Computed values

1. triclinic Ag₂LiInBr₂Cl₄ (P1, No. 1): DFT (PBEsol) (remark: without LO-TO splitting) highest optical phonon frequency at Γ 255 cm⁻¹
2. orthorhombic TiMoSiGe (Pmm2, No. 25): PET-OMAD-S (machine-learned potential) formation energy from the elements -0.37 eV/atom